First-principles data

- WAlSe2S2 (Cmmm): r²SCAN (remark: doubtful: the cell and its end members may not have kept one structure) excess enthalpy over a mechanical mixture of Cmmm WAlS4 and Cmmm WAlSe4 -22.71 meV per atom